Computed values

formula; case; method; remark; result
process HF + GeH(SiH3)3 → GeF(SiH3)3 + H2 in the aqueous phase; undissociated molecules at 1 mol/L in pure water, no explicit solvent; ωB97M-V/SMD//B3LYP-D4; "checked against only a few measurements; the continuum hydrates HF too weakly"; "Gibbs free energy of reaction at 25 °C -15.0 kJ/mol; electronic energy difference ΔE_el (products minus reactants) -9.3 kJ/mol"
aqueous reaction HOOCCOOH + In(OH)2(OIn(OH)2(H2O))(H2O) → In(OH)2(OC(O)(C(O)(OH)))(H2O) + In(OH)3(H2O); undissociated molecules at 1 mol/L in pure water, no explicit solvent; DLPNO-CCSD(T)/CBS//B3LYP-D4 plus ωB97M-V/SMD solvation; checked against only a few measurements; Gibbs free energy of reaction at 25 °C -10.6 kJ/mol
process SiF4 + H2O2 → HF + SiF3(OOH) in the aqueous phase; undissociated molecules at 1 mol/L in pure water, no explicit solvent; LC-ωPBE-D3(BJ)/SMD//B3LYP-D4; "checked against only a few measurements; the continuum hydrates HF too weakly"; Gibbs free energy of reaction at 25 °C 54.1 kJ/mol
aqueous reaction B(NH2)2(NHB(OH)2) + H3PO4 → B(NH2)3 + P(O)(OH)2(OB(OH)2); undissociated molecules at 1 mol/L in pure water, no explicit solvent; DLPNO-CCSD(T)/CBS//B3LYP-D4 plus ωB97M-V/SMD solvation; checked against only a few measurements; Gibbs free energy of reaction at 25 °C -17.4 kJ/mol